Simulation summary

Within PBEsol+DMFT, Sn2Au3RuEr2 (space group P-4m2, No. 115) is found to have a max. long-lived d moment (PM state) of 0.373 μ_B, a largest equal-time local magnetic moment of any d shell of 1.507 μ_B and a mass enhancement factor of 1.195.

Within PBEsol+DMFT, a Ni dopant on a Co site (Ni_Co) (site 2 of 2) in Co4Fe3 (space group R-3m, No. 166) (on 1 of 16 sublattice sites) is found to have a max. long-lived d moment (PM state) of 2.365 μ_B and a largest equal-time local magnetic moment of any d shell of 2.650 μ_B.

Within PBEsol+DMFT, a Rh dopant on an Ir site (Rh_Ir) in Ga4CoIr2 (space group R-3m, No. 166) (on 1 of 8 sublattice sites) is found to have a max. long-lived d moment (PM state) of 0.339 μ_B and a largest equal-time local magnetic moment of any d shell of 1.437 μ_B.

A neutral Fe vacancy in FeMoO4 (space group F-43m) (24-atom cell) was studied in PBEsol+DMFT (remark: doubtful: the run may have ended in a false, metastable or unconverged electronic or spin state), where its max. long-lived d moment (PM state) equals 4.553 μ_B and its largest equal-time local magnetic moment of any d shell equals 4.598 μ_B.

the Mn2NbHf (1 1 0) surface (space group Fm-3m, No. 225) (thickness t = 4.3 Å) was studied in PBEsol+DMFT, where its max. long-lived d moment (PM state) equals 1.355 μ_B, its largest equal-time local magnetic moment of any d shell equals 2.367 μ_B and its mass enhancement factor equals 2.287.

Heusler InPd2Dy was studied in PBEsol+DMFT, where its max. long-lived d moment (PM state) equals 0.000 μ_B, its largest equal-time local magnetic moment of any d shell equals 0.730 μ_B and its mass enhancement factor equals 1.010.

Fe2LaKO6 (space group P4/mmm, No. 123) was studied in PBEsol+DMFT, where its max. long-lived d moment (PM state) equals 3.705 μ_B and its largest equal-time local magnetic moment of any d shell equals 3.876 μ_B.

Within PBEsol+DMFT, a slab model of the (110) surface of Al3PtCo2 (about 8 Å thick, orientation given in the ordered crystal's axes, with ruthenium in place of the outermost aluminum) is found to have a max. long-lived d moment (PM state) of 0.954 μ_B, a largest equal-time local magnetic moment of any d shell of 1.693 μ_B and a mass enhancement factor of 2.006.

the CoTi4Zr (1 1 0) surface (space group P4/mmm, No. 123) (thickness t = 4.2 Å) was studied in PBEsol+DMFT, where its max. long-lived d moment (PM state) equals 0.176 μ_B, its largest equal-time local magnetic moment of any d shell equals 1.685 μ_B and its mass enhancement factor equals 1.200.

A neutral Mn monovacancy (V_Mn) in MnScAsO (space group P4/nmm, No. 129) (supercell of 32 atoms) was studied in PBEsol+DMFT, where its max. long-lived d moment (PM state) equals 3.332 μ_B and its largest equal-time local magnetic moment of any d shell equals 3.542 μ_B.

Within PBEsol+DMFT, a neutral Al monovacancy (V_Al) (site 2 of 2) in ordered FeGa0.5Al0.5 (space group Pm-3m, No. 221) (supercell of 32 atoms) is found to have a max. long-lived d moment (PM state) of 1.748 μ_B and a largest equal-time local magnetic moment of any d shell of 2.300 μ_B.

Within PBEsol+DMFT, Co16NbTi (space group C2/m, No. 12) is found to have a max. long-lived d moment (PM state) of 0.645 μ_B, a largest equal-time local magnetic moment of any d shell of 1.739 μ_B and a mass enhancement factor of 2.013.

An O dopant on a P site (O_P) in Pd2BaP4 (space group I4/mmm, No. 139) (on 1 of 16 sublattice sites) was studied in PBEsol+DMFT, where its max. long-lived d moment (PM state) equals 0.017 μ_B and its largest equal-time local magnetic moment of any d shell equals 0.720 μ_B.

A Hf dopant on a Tl site (Hf_Tl) in FeTlNa2O4 (space group P2/m, No. 10) (on 1 of 4 sublattice sites) was studied in PBEsol+DMFT, where its max. long-lived d moment (PM state) equals 4.773 μ_B and its largest equal-time local magnetic moment of any d shell equals 4.795 μ_B.

Within PBEsol+DMFT, the (10-10) surface of MnNi3Zn2 (space group P-3m1) (3.5 Å film) is found to have a max. long-lived d moment (PM state) of 3.902 μ_B and a largest equal-time local magnetic moment of any d shell of 3.982 μ_B.

the Zn2Fe (0 0 1) surface (space group Cmcm, No. 63) (thickness t = 8.4 Å) was studied in PBEsol+DMFT, where its max. long-lived d moment (PM state) equals 2.296 μ_B and its largest equal-time local magnetic moment of any d shell equals 2.571 μ_B.

Within PBEsol+DMFT, VTa4S8 (space group Cm, No. 8) is found to have a max. long-lived d moment (PM state) of 2.478 μ_B and a largest equal-time local magnetic moment of any d shell of 2.764 μ_B.

A neutral Pt vacancy (next to 8 Pt and 4 Zr) in ZrVPt6 (space group P4/mmm) (32-atom cell) was studied in PBEsol+DMFT, where its max. long-lived d moment (PM state) equals 1.566 μ_B and its largest equal-time local magnetic moment of any d shell equals 2.305 μ_B.

A W dopant on a Mo site (W_Mo) in Al4CuMo (space group P4/mmm, No. 123) (on 1 of 4 sublattice sites) was studied in PBEsol+DMFT, where its max. long-lived d moment (PM state) equals 0.252 μ_B and its largest equal-time local magnetic moment of any d shell equals 1.803 μ_B.

Heusler InNi2Mg was studied in PBEsol+DMFT, where its max. long-lived d moment (PM state) equals 0.085 μ_B, its largest equal-time local magnetic moment of any d shell equals 0.911 μ_B and its mass enhancement factor equals 1.322.

Within PBEsol+DMFT, an Au dopant on a Co site (Au_Co) in full-Heusler AlCo2Mn (on 1 of 16 sublattice sites) is found to have a max. long-lived d moment (PM state) of 3.302 μ_B and a largest equal-time local magnetic moment of any d shell of 3.508 μ_B.

Within PBEsol+DMFT, a Cl dopant on an O site (Cl_O) (next to 2 Ir and 1 Ru) in IrRuO4 (space group Cmmm, No. 65) (on 1 of 16 sublattice sites) is found to have a max. long-lived d moment (PM state) of 0.528 μ_B and a largest equal-time local magnetic moment of any d shell of 1.587 μ_B.

Within PBEsol+DMFT, a neutral O monovacancy (V_O) (site 2 of 3) in NiSe2O5 (space group C2/c, No. 15) (supercell of 32 atoms) is found to have a max. long-lived d moment (PM state) of 1.890 μ_B and a largest equal-time local magnetic moment of any d shell of 1.923 μ_B.

Within PBEsol+DMFT, a neutral Mg monovacancy (V_Mg) (next to 12 Co, 1 Mg and 3 Nb) in Co8NbMg3 (space group P3m1, No. 156) (supercell of 36 atoms) is found to have a max. long-lived d moment (PM state) of 0.578 μ_B and a largest equal-time local magnetic moment of any d shell of 1.794 μ_B.

VOF2 (space group Imm2, No. 44) was studied in PBEsol+DMFT, where its max. long-lived d moment (PM state) equals 1.054 μ_B and its largest equal-time local magnetic moment of any d shell equals 1.561 μ_B.

Within PBEsol+DMFT, a neutral H interstitial in MnFeNi2 (space group P4/mmm) (32-atom cell) is found to have a max. long-lived d moment (PM state) of 3.272 μ_B and a largest equal-time local magnetic moment of any d shell of 3.501 μ_B.

Within PBEsol+DMFT, a neutral Co monovacancy (V_Co) in AlNiCoFe (space group F-43m, No. 216) (supercell of 32 atoms) is found to have a max. long-lived d moment (PM state) of 2.538 μ_B and a largest equal-time local magnetic moment of any d shell of 2.741 μ_B.

Within PBEsol+DMFT, an O dopant on a N site (O_N) (site 2 of 7) in Ti3Zr2Hf2N7 (space group R3m, No. 160) (14.3% O doping) is found to have a max. long-lived d moment (PM state) of 0.196 μ_B and a largest equal-time local magnetic moment of any d shell of 1.479 μ_B.

Within PBEsol+DMFT, Ga substituting for Al (next to 9 Al and 3 Cr) in Cr5Al8 (space group R3m) (1 in 16) is found to have a max. long-lived d moment (PM state) of 1.030 μ_B and a largest equal-time local magnetic moment of any d shell of 2.257 μ_B.

the Fe4NbB2 (1 0 0) surface (space group Cmmm, No. 65) (thickness t = 6.7 Å) was studied in PBEsol+DMFT, where its max. long-lived d moment (PM state) equals 1.955 μ_B and its largest equal-time local magnetic moment of any d shell equals 2.425 μ_B.

Within PBEsol+DMFT, PbSn2Nb3Zr3 (space group P-62m, No. 189) is found to have a max. long-lived d moment (PM state) of 0.338 μ_B, a largest equal-time local magnetic moment of any d shell of 1.818 μ_B and a mass enhancement factor of 1.184.

the InNbZr2 (1 1 0) surface (space group P4/mmm, No. 123) (thickness t = 5.0 Å) was studied in PBEsol+DMFT, where its max. long-lived d moment (PM state) equals 0.171 μ_B, its largest equal-time local magnetic moment of any d shell equals 1.783 μ_B and its mass enhancement factor equals 1.050.